Computed values

Rb9Mn2Se4Cl5 [I4/mmm] | r2SCAN+rVV10 | largest atomic moment: 4.22 μB | magnetisation: 0.00 T | lead of parallel spins over the best other order: -135 meV per magnetic atom
Ti2VN3 [Immm] | PBE | largest atomic moment: 0.60 μB | magnetisation: 0.00 T | size of the spin polarisation at Fermi level: 0.0 % | lead of parallel spins over the best other order: -10 meV per magnetic atom
Li2Sr2MnN4 [C2/c] | r2SCAN | largest atomic moment: 0.84 μB | magnetisation: 0.10 T | size of the spin polarisation at Fermi level: 100 % | lead of parallel spins over the best other order: 7 meV per magnetic atom
RbMn2AlO6 [P2/m] | r2SCAN+rVV10 (remark: the magnetic order is undecided) | largest atomic moment: 2.55 μB | magnetisation: 0.50 T | lead of parallel spins over the best other order: 0.0 meV per magnetic atom